DFT results

Crystal, Theory, Remark, Result
H interstitial in amorphous In-Ga-O (In:Ga = 3:1), DFT (r2SCAN), "a learned potential made the glass; not checked against measurements; the RPA puts such levels lower in energy; some of its traps are shallow in r2SCAN, and may ionise in a larger cell", "σ over samples of E(+1/-1), each charge state at its most stable site 0.11 eV"
"V_O defect in amorphous In-Ga-Zn oxide, In/Ga/Zn = 10/1/1", HISS, "a learned potential made the glass; not checked against measurements; some of its traps are shallow in r2SCAN, and may ionise in a larger cell", "σ over samples of E(+2/0), each charge state at its most stable site 0.16 eV"